| formula | space group | theory | density [g/cm³] | energy above the convex hull of competing phases [meV per atom] | cohesive energy (E_coh) [eV/atom] | total density of states (TDOS) at E_F [per eV per atom] |
|---|---|---|---|---|---|---|
| LiMnTe2 | P4/mmm, no. 123 | DFT (r2SCAN) | 5.59 | 117 | 2.97 | 0.38 |